Calculated properties

We ran DFT (LDA) on Sn3N4 (P31c, no. 159) (remark: doubtful) and found that its directionally averaged hole effective mass (harmonic mean) is 1.453 m_e.